First-principles data

tetragonal calcium titanium tin oxide Ca2TiSnO6 (P4/mmm, tetragonal) was studied in rigid-ion Morse (force field), where its single-crystal elastic constant C44 equals 96.83 GPa, its VRH Poisson's ratio equals 0.252, its polycrystalline longitudinal sound velocity equals 8.004 km s⁻¹, its S-wave velocity of the polycrystalline material equals 4.612 km s⁻¹ and its θ_D from elastic constants equals 662.5 K.

Within MACE-MPA-0 (machine-learned potential), Ga5InP2As4 (R3) is found to have a single-crystal elastic constant C44 of 26.72 GPa.

rhombohedral ordered In0.25Ga0.5Al0.25Sb (R3m, rhombohedral) was studied in PET-MAD-S 1.6 (machine-learned potential), where its single-crystal elastic constant C44 equals 22.72 GPa, its VRH Poisson's ratio equals 0.271, its hardness (Vickers, empirical estimate) equals 3.826 GPa, its polycrystalline longitudinal sound velocity equals 3.929 km s⁻¹, its S-wave velocity of the polycrystalline material equals 2.204 km s⁻¹ and its θ_D from elastic constants equals 233.5 K.

Within PET-OMat-S (machine-learned potential), rhombohedral ordered AlP0.5As0.5 (R3m, rhombohedral) is found to have a single-crystal elastic constant C44 of 37.87 GPa.

InGaAlP3 (P3m1) was studied in GFN1-xTB (tight binding), where its single-crystal elastic constant C44 equals 28.72 GPa.

tetragonal ordered Sn0.125Si0.875 (P-4m2, tetragonal) was studied in PET-OMat-S (machine-learned potential), where its single-crystal elastic constant C44 equals 59.56 GPa, its VRH Poisson's ratio equals 0.236, its hardness (Vickers, empirical estimate) equals 7.460 GPa, its polycrystalline longitudinal sound velocity equals 6.938 km s⁻¹, its S-wave velocity of the polycrystalline material equals 4.080 km s⁻¹ and its θ_D from elastic constants equals 480.1 K.

tetragonal sodium platinum germanide NaPtGe3 (I4mm, tetragonal) was studied in PET-OMat-S (machine-learned potential), where its single-crystal elastic constant C44 equals 15.64 GPa.

trigonal vanadium tin sulfide VSnS4 (P3m1, trigonal) was studied in MACE-MPA-0+D3(BJ) (machine-learned potential), where its single-crystal elastic constant C44 equals 5.44 GPa.

Within MACE-MPA-0 (machine-learned potential), tetragonal intermetallic Fe2PtMn9 (P4/mmm, tetragonal) is found to have a single-crystal elastic constant C44 of 130.8 GPa, a VRH Poisson's ratio of 0.229, a polycrystalline longitudinal sound velocity of 5.013 km s⁻¹, a S-wave velocity of the polycrystalline material of 2.973 km s⁻¹ and a θ_D from elastic constants of 430.8 K.

rhombohedral zinc tin hafnium oxide Zn2SnHfO6 (R3, rhombohedral) was studied in MACE-MPA-0 (machine-learned potential), where its single-crystal elastic constant C44 equals 78.16 GPa.

Within PET-MAD-S 1.6 (machine-learned potential), rhombohedral Ga2CS (R3m, rhombohedral) is found to have a single-crystal elastic constant C44 of 39.41 GPa.

hexagonal tantalum niobium nitride Ta2NbN3 (P-6, hexagonal) was studied in PET-MAD-S 1.6 (machine-learned potential), where its single-crystal elastic constant C44 equals 181.5 GPa, its VRH Poisson's ratio equals 0.243, its polycrystalline longitudinal sound velocity equals 6.432 km s⁻¹, its S-wave velocity of the polycrystalline material equals 3.747 km s⁻¹ and its θ_D from elastic constants equals 548.3 K.

cubic intermetallic Li3Au (Fm-3m, cubic) was studied in LDA, where its single-crystal elastic constant C44 equals 31.30 GPa and its VRH Poisson's ratio equals 0.372.

In experiments on TiN (Fm-3m), the C44 is 170 GPa (cubic), the Poisson's ratio is 0.22 (ceramic), the longitudinal speed of sound is 9.4 km/s (Brillouin scattering), the transverse speed of sound is 5.72 km/s (Brillouin scattering) and the Debye temperature is 650 K. Within PBEsol, delta-TiN is found to have a single-crystal elastic constant C44 of 174.1 GPa, a VRH Poisson's ratio of 0.223, a polycrystalline longitudinal sound velocity of 10.20 km s⁻¹, a S-wave velocity of the polycrystalline material of 6.091 km s⁻¹ and a θ_D from elastic constants of 954.7 K.

Within PET-MAD-S 1.6 (machine-learned potential), hexagonal tungsten nitride WN (P63mc, hexagonal) is found to have a single-crystal elastic constant C44 of 57.18 GPa.

Within PET-OMat-S (machine-learned potential), trigonal intermetallic NiCuAl3 (P3m1, trigonal) is found to have a single-crystal elastic constant C44 of 72.95 GPa, a VRH Poisson's ratio of 0.232, a polycrystalline longitudinal sound velocity of 6.874 km s⁻¹, a S-wave velocity of the polycrystalline material of 4.063 km s⁻¹ and a θ_D from elastic constants of 552.8 K.